1. V4CrCo [P4/mmm], (110) surface plane, 8.2 Å thick film: HSE06 work function 4.61 eV
2. YSc2ZrSb2 [I4mm], (100) surface plane, 8.3 Å thick film: r²SCAN+SOC work function 3.44 eV
3. InGaSeTe, Sb_Se defect in a sheet, 1 of 9 replaced: PBEsol (remark: doubtful) work function 5.47 eV
4. VMo2C2 [R-3m], (11-20) surface plane, 8.9 Å thick film: LDA work function 4.52 eV
5. LaY4Al2 [R-3m], (10-11) surface plane, 9.0 Å thick film: r2SCAN work function 2.75 eV
6. NbIr5Ga4 [P4/mmm], (110) surface plane, 4.2 Å thick film: HSE06 work function 4.84 eV
7. β-MoB, (100) surface plane, 6.3 Å thick film: PBEsol work function 4.47 eV
8. MgCo3Al2, (110) film, about 8 Å thick, with In for the outermost Al: r2SCAN (remark: doubtful) work function 3.76 eV